{"compound": "Ag5Si2S7", "space_group": "Cc, No. 9", "method": "r²SCAN", "density of states at the Fermi level [per eV per atom]": 0.71}
{"compound": "Ir2Nb3Se10", "space_group": "P-1, No. 2", "system": "recoil-free γ-ray resonance absorption by iridium-193", "method": "r2SCAN+rVV10", "iridium isomer shift referenced to metallic iridium [mm/s]": -0.97}
{"compound": "FeV4", "space_group": "C2/m, No. 12", "method": "r²SCAN", "density of states at the Fermi level [per eV per atom]": 0.85}
{"compound": "HoTb2Rb3Te6", "space_group": "C2/m, No. 12", "method": "r2SCAN+rVV10 shifted to the HSE06 gap", "remark": "4f levels left out", "calculated onset–gap separation (E_onset − E_gap) [eV]": 0.95, "photon energy hν at the 10 per micron onset of direct absorption [eV]": 2.95, "coefficient of direct absorption for 589 nm light [per μm]": 0.00, "limiting efficiency of a 0.5-micrometre-thick solar cell based on the direct absorption spectrum [%]": 3.7}
{"compound": "HoTbTl2Se4", "space_group": "P2/m, No. 10", "method": "r2SCAN+rVV10", "hole effective mass mh* normal to the (001) plane [m_e]": 0.16, "effective mass of holes in the b direction [m_e]": 0.44, "hole effective mass along the a axis [m_e]": 0.44}
{"compound": "Fe2Sr2LiN3", "space_group": "C2/c, No. 15", "method": "r²SCAN", "modulus of rigidity (G) [GPa]": 44.1, "Young's modulus [GPa]": 111, "lateral contraction ratio ν": 0.26, "mass per unit volume [g/cm^3]": 4.56, "bulk modulus of elasticity [GPa]": 77.6, "universal anisotropy index A^U": 0.73}
{"compound": "Cr3RuN", "space_group": "Pm-3m", "method": "r²SCAN", "electric field gradient (EFG) Vzz at chromium nuclei [×10²¹ V/m²]": -4.42, "electric field gradient asymmetry η at the chromium nucleus": 0.20, "Cr NQCC (absolute value) [MHz]": 16.0, "highest ν_NQR(Cr) [MHz]": 8.07, "electric field gradient (EFG) Vzz at ruthenium nuclei [×10²¹ V/m²]": -0.78, "electric field gradient asymmetry η at the ruthenium nucleus": 0.00}
{"compound": "Ca2GeP2", "space_group": "P21/c", "method": "r²SCAN", "slope of Eg versus pressure [meV/GPa]": -7.2, "calculated derivative of the band gap with respect to ln V [eV]": 0.37, "calculated dE_g^dir/d ln V [eV]": 0.90, "bulk modulus of elasticity [GPa]": 51.3}
{"compound": "monoclinic MnC2O4·2H2O", "method": "r2SCAN+U+rVV10", "average spin moment ms per Mn site including the moments it induces [μ_B]": 5}
{"compound": "Mn3Nb(PO4)6", "space_group": "R3", "method": "r2SCAN+U", "net magnetization [Bohr magnetons per atom]": 0.06}
{"compound": "Zn4RuSc", "space_group": "F-43m, No. 216", "method": "r²SCAN", "Bader partial charge averaged over Sc sites [e]": 1.56, "Bader partial charge averaged over Ru sites [e]": -0.83, "Bader partial charge averaged over Zn sites [e]": -0.18}
{"compound": "K3MoP2O8", "space_group": "P-3m1, No. 164", "method": "HSE", "calculated direct gap Eg^dir [eV]": 3.86}
{"compound": "CeLiNa2Cl6", "space_group": "P2_1/c, No. 14", "method": "r2SCAN+U", "minimum lithium–chlorine bond distance d_min [Å]": 2.53, "minimum cerium–chlorine bond distance d_min [Å]": 2.75, "minimum sodium–chlorine bond distance d_min [Å]": 2.82}
{"compound": "AlAgCu", "space_group": "I4mm, No. 107", "method": "r²SCAN", "resistivity–mean free path product along the worst axis [×10⁻¹⁶ Ω m²]": 16.6}
{"compound": "CoTmSi2", "space_group": "Cmcm, No. 63", "method": "r²SCAN", "electric field gradient (EFG) Vzz at cobalt nuclei [×10²¹ V/m²]": -0.67, "electric field gradient asymmetry η at the cobalt nucleus": 0.75, "Co NQCC (absolute value) [MHz]": 6.78, "highest ν_NQR(Co) [MHz]": 1.36}
{"compound": "AgCuSc4", "space_group": "F-43m, No. 216", "method": "r²SCAN", "density of states at the Fermi level [per eV per atom]": 1.03}
{"compound": "Zn5Au4La2", "space_group": "Fmmm, No. 69", "method": "r²SCAN", "bulk modulus B0 [GPa]": 97}
{"compound": "Pd4Y3La", "space_group": "Pm, No. 6", "method": "r²SCAN", "average QTAIM atomic volume of La [Å3]": 22.6, "average QTAIM atomic volume of Y [Å3]": 16.5, "average QTAIM atomic volume of Pd [Å3]": 28.0}
{"compound": "Y2PrNa3Te6", "space_group": "C2/m, No. 12", "method": "r2SCAN+rVV10", "volume per atom [Å3/atom]": 31.9}
{"compound": "melilite-type ZnCa2Ge2O7", "method": "r²SCAN", "r²SCAN bandgap excluding SOC [eV]": 3.68}
{"compound": "Sn2AlY2", "space_group": "Immm, No. 71", "method": "r²SCAN", "modulus of rigidity (G) [GPa]": 37.1, "Young's modulus [GPa]": 94.6, "lateral contraction ratio ν": 0.28, "mass per unit volume [g/cm^3]": 5.78, "bulk modulus of elasticity [GPa]": 69.9, "universal anisotropy index A^U": 0.46}
{"compound": "CrCu3Li4O8", "space_group": "R-3m, No. 166", "method": "r²SCAN", "electron mass m* in the basal (ab) plane [m_e]": 1.1, "electron m* (∥ c) [m_e]": 16}
{"compound": "Li2CaSiO4", "space_group": "I-42m", "method": "r²SCAN", "Ca NQCC (absolute value) [MHz]": 1.12, "highest ν_NQR(Ca) [MHz]": 0.239, "electric field gradient (EFG) Vzz at silicon nuclei [×10²¹ V/m²]": 0.52, "electric field gradient asymmetry η at the silicon nucleus": 0.00, "electric field gradient (EFG) Vzz at oxygen nuclei [×10²¹ V/m²]": 3.58, "electric field gradient asymmetry η at the oxygen nucleus": 0.46}
{"compound": "Pd4AgO8", "space_group": "R-3m, No. 166", "method": "r²SCAN", "Js [T]": 0.064, "spin polarization ratio at the Fermi level [%]": 86}
{"compound": "Cs2Cu2Si8O19", "space_group": "P21/m", "method": "r²SCAN", "calculated direct gap Eg^dir [eV]": 2.20}
{"compound": "titanium diberyllide", "space_group": "Fd-3m, No. 227", "method": "r²SCAN", "plasma frequency ωp [eV]": 3.59, "root mean square (RMS) electron velocity on the Fermi surface [×10⁵ m/s]": 3.94, "ρλ [×10⁻¹⁶ Ω m²]": 15.9, "transport spin polarization [%]": 10}
{"compound": "K3PuF6", "space_group": "P21/c", "method": "r2SCAN+U", "K 3p orbital occupancy per atom": 6.0, "occupied K 3p band center relative to the valence band maximum [eV]": -13.71, "Pu 6d orbital occupancy per atom": 0.9, "occupied Pu 6d band center relative to the valence band maximum [eV]": -5.54, "Pu 5f orbital occupancy per atom": 5.2, "occupied Pu 5f band center relative to the valence band maximum [eV]": -0.39}
{"compound": "Na5PaS5", "space_group": "C2/m", "method": "r²SCAN", "average QTAIM atomic volume of Na [Å3]": 9.9, "average QTAIM atomic volume of Pa [Å3]": 18.8, "average QTAIM atomic volume of S [Å3]": 37.4}
{"compound": "AuCuO2", "space_group": "I4_122, No. 98", "method": "r²SCAN", "Cu 3d PDOS at EF (states/eV/Cu atom)": 0.33, "Au 5d PDOS at EF (states/eV/Au atom)": 0.43, "O 2p PDOS at EF (states/eV/O atom)": 0.29}
{"compound": "Ti2Mn2LaSr3O12", "space_group": "R-3m, No. 166", "method": "r2SCAN+U", "Pugh ratio (K/G)": 1.60, "longitudinal speed of sound [km s⁻¹]": 7.70, "S-wave velocity VS [km s⁻¹]": 4.49, "Debye velocity [km s⁻¹]": 4.98, "θ_Debye [K]": 653, "minimum lattice thermal conductivity κ_min [W/mK]": 1.8}
{"compound": "SrLiKCl4", "space_group": "P2_1/m, No. 11", "method": "r2SCAN+rVV10", "Bader partial charge averaged over K sites [e]": 0.87, "Bader partial charge averaged over Li sites [e]": 0.89, "Bader partial charge averaged over Sr sites [e]": 1.63, "Bader partial charge averaged over Cl sites [e]": -0.85}
{"compound": "PuCa2LiS4", "space_group": "P2/m, No. 10", "method": "r²SCAN", "magnitude of the Pu spin magnetic moment with spin-orbit coupling [μ_B]": 4.52, "total spin magnetic moment with spin-orbit coupling [μB per formula unit]": 4.84}